DFT results

Calculations on the Sc-Ir-Ni compound Sc2IrNi3 [R-3m] with DFT (r2SCAN) yield a DOS near EF (about ±0.4 eV) of 0.852 states/eV per atom. With DFT (PBEsol), we obtain for Ge substituting for Ni (next to 8 Fe and 4 Mn) in Mn3Fe6PdNi2 [P4mm] (1 in 8) (remark: doubtful) a DOS near EF (about ±0.4 eV) of 1.158 states/eV per atom.